{"compound": "TiSiO4", "space_group": "Cmmm, orthorhombic", "method": "rigid-ion Morse (force field)", "lowest optical phonon at the zone centre (negative if imaginary) [cm⁻¹]": 38.32}
{"compound": "TaNb2CP2", "space_group": "Cm, monoclinic", "method": "SevenNet-l3i5 (machine-learned potential)", "volume [Å³/atom]": 14.7}